Simulation summary

r²SCAN+rVV10//rev-vdW-DF2 predicts that the dissociation of adsorbed HCOOH into adsorbed HCOO and H on N(CH3)2-precovered Mo(321) (3.6 N(CH3)2 per nm²) (lateral cell area: 1.11 nm²) (remark: the same calculation in rev-vdW-DF2 missed its lab check on clean surfaces' barriers; any barrier to entering the layer is left out) has an ETS relative to the gas-phase reactant of -1.29 eV.
optB88-vdW//rev-vdW-DF2 gives the loss of one H atom from adsorbed HCHO to the Rh(111) surface, leaving HCO* and H*, at a fluorine precoverage of 11.9 atoms per nm² (lateral cell area: 1.01 nm²) (remark: the same calculation in rev-vdW-DF2 missed its lab check on clean surfaces' barriers; the barrier may be too high, as the path starts above the reactants' lowest state; any barrier to entering the layer is left out; only an estimate, as no saddle converged) an ETS relative to the gas-phase reactant of 0.22 eV.
rev-vdW-DF2 gives the reaction CH3CH2I* → C2H5* + I* on Ru(0001) precovered with 9.8 O per nm² (1.02 nm² cell) (remark: this method missed its lab check on clean surfaces' barriers; a structure isn't fully relaxed; any barrier to entering the layer is left out) an ETS relative to the gas-phase reactant of -0.53 eV.
RPBE//rev-vdW-DF2 gives the reaction Ir(MeCp)(cod)* → Ir(cod)* + (MeCp)* on Ir(111) precovered with 7.4 O per nm² (1.61 nm² cell, cod: 1,5-cyclooctadiene) (remark: any barrier to entering the layer is left out; DFT didn't follow the whole path) an ETS relative to the gas-phase reactant of 2.01 eV.
rev-vdW-DF2 gives the reaction Pt(CH3)3(Cp)* → Pt(CH3)2(Cp)* + CH3* on Si-terminated PtSi(011) (axes b < a < c) precovered with 17.7 Pt per nm² (lateral cell area: 1.58 nm²) (remark: this method missed its lab check on clean surfaces' barriers; the barrier may be far too high, as the path may not begin at the reactant's lowest pose) an ETS relative to the gas-phase reactant of -0.99 eV.
RPBE//rev-vdW-DF2 predicts that the reaction CoCp(CO)2* → Co(cyclo[CCHCHCHCH])(CO)2* + H* on Co/Si-terminated CoSi(100) precovered with 1.9 (Cp) per nm² (lateral cell area: 1.56 nm²) has an ETS relative to the gas-phase reactant of 0.41 eV and a transition-state energy relative to that on the clean surface, both referenced to the gas phase of 0.86 eV.
optB88-vdW//rev-vdW-DF2 gives the reaction CO* → C* + O* on Al/Co-terminated CoAl(110) precovered with 6.6 O per nm² (lateral cell area: 0.91 nm²) (remark: the same calculation in rev-vdW-DF2 missed its lab check on clean surfaces' barriers; any barrier to entering the layer is left out) an ETS relative to the gas-phase reactant of -0.67 eV.
optB88-vdW//rev-vdW-DF2 gives the SiHCl2–H bond-breaking step SiH2Cl2* → SiHCl2* + H* on Si-terminated NbSi2(10-12) with 7.8 CH3O nm⁻² preadsorbed (lateral cell area: 1.53 nm²) (remark: the same calculation in rev-vdW-DF2 missed its lab check on clean surfaces' barriers; the saddle has no imaginary mode on a rigid slab; the surface itself rearranges; the layer rearranges into a higher form than its reference, and a lower one may exist) an ETS relative to the gas-phase reactant of 1.18 eV.